DFT results

## aqueous [Zr(C6H10NO4)(OH)(H2O)2], capped octahedral, singlet, ligand bound by 2 alcohol O, 1 amine N and 1 carboxyl O; ligand, in any protonation state: bicinate
B3LYP-D4/C-PCM with 12 explicit outer waters results
average of the Zr–O(alcohol) bond lengths: 2.107 Å
avg. d(Zr–O_carboxyl): 2.189 Å
mean length of the Zr–N bonds to the ligand's amine donors: 2.464 Å
average Zr–OH bond length: 2.038 Å
d_avg(Zr–OH₂): 2.282 Å
total number of HBs donated to the outer solvating waters: 5